Simulation summary

DFT (r2SCAN) predicts that CdTe in F-43m, No. 216 (compression ∥ [111], all other σ_ij = 0) (remark: past the first instability in r2SCAN) has a d_min(Cd–Te) at peak stress (neighbor pairs of the unstrained lattice) of 2.86 Å and a d_max(Cd–Te) at peak stress over pairs that are neighbors at zero strain of 2.92 Å.